Formula  Symmetry  System  Functional  Remark  Result
Re3Ga  I4/mmm  -  r²SCAN  -  energy of formation 0.25 eV per atom
WSeTe  -  freestanding sheet, two layers, turned 180°, Te over Se  LDA  doubtful  ionization potential 5.53 eV